Computed values

Compound & Symmetry & Theory & Result \\
\hline
BiHgO2Cl & P21/m & r²SCAN+rVV10 & mass per unit volume 8.25 g/cm³; energy relative to competing phases 34 meV atom⁻¹; E_coh 3.11 eV/atom \\
Sr2Ca9O11 & P-1, no. 2 & r²SCAN & energy relative to competing phases 21 meV atom⁻¹ \\
CsTh3As4 & R-3m & GGA-PBE & V/N 31.5 A^3/atom \\
GeMe3(OMe), 200 °C & - & B3LYP-D3(BJ) energies with OrbMol vibrations in transition-state theory & log₁₀ of the oxide selectivity S_oxide 6.87 \\